Calculated properties

When hexagonal ordered GaSe0.5S0.5 (P-6m2) is calculated with GW (G0W0 from PBEsol), the calculated bandgap is 2.10 eV.

We ran PBEsol on w-aluminium nitride (+4.5% shear strain between [1-100] and [11-20]) (remark: doubtful: the result may have an error that comes from the set-up or the analysis) and found that its harmonic mean of the directional hole effective masses is 0.721 m₀.

When tetragonal AgPtAu6 (I4/mmm) (+0.75% biaxial strain in the (110) plane) is calculated with PET-OMat-S (machine-learned potential), the volume is 17.6 Å^3/atom.

We ran PET-OMAD-S (machine-learned potential) on rhombohedral GaAl2B2Sb5 (R3m) (R3m order with 40% unlike pairs) and found that its volume is 24.2 Å^3/atom.

When monoclinic ordered Mg0.5Hg0.5Te0.125S0.125Se0.75 (Cm) is calculated with MACE-MPA-0 (machine-learned potential), the ΔEf is -0.70 eV atom⁻¹.

When ZrMnO4 (P21/c) is calculated with LMBJ, the highest spin moment of any atom is 2.527 μ_B.

We ran BLYP on tetragonal ZrNiGe (P4/nmm) and found that its volume is 16.8 Å^3/atom.

We ran PET-OMat-S (machine-learned potential) on cubic ScPd3B (Pm-3m) and found that its ΔEf is -0.54 eV atom⁻¹.

We ran PBEsol on tetragonal Pd3NiAu2 (P4/mmm) (spins alternating (100) planes) and found that its average DOS within approximately ±0.4 eV of the Fermi level is 1.167 states/eV per atom, its highest spin moment of any atom is 0.667 μ_B and its energy with respect to the ferromagnetically initialized state is 70.97 meV per Ni atom.

When monoclinic RbLiCuAs (P2_1/m) is calculated with vdW-DF-cx, the calculated bandgap is 0.60 eV.

We ran HSE06 on orthorhombic Mo4Ag3 (Fmmm) and found that its average DOS within approximately ±0.2 eV of the Fermi level is 0.618 states/eV per atom.

When tetragonal HgTaNi2 (P4/mmm) is calculated with RPA@r2SCAN, the ΔEf is -0.08 eV atom⁻¹.

When cubic Cu2Sn3Pb (Pn-3m) is calculated with r2SCAN (remark: doubtful), the average DOS within approximately ±0.4 eV of the Fermi level is 0.511 states/eV per atom.

We ran WC on trigonal SrGaSiH (P3m1) (-1.2% biaxial strain in the (10-10) plane) and found that its calculated bandgap is 0.31 eV.

We ran PBEsol on orthorhombic Mn3P (Cmcm) and found that its longest Mn–neighbour distance in the first coordination sphere is 2.697 Å.

When beta-SnS (Cmcm) (+1% biaxial strain in the (001) plane) is calculated with HSE12s, the calculated direct gap Eg,dir is 1.189 eV. When unstrained SnS (α, orthorhombic) is measured, the smallest direct gap is 1.3 eV.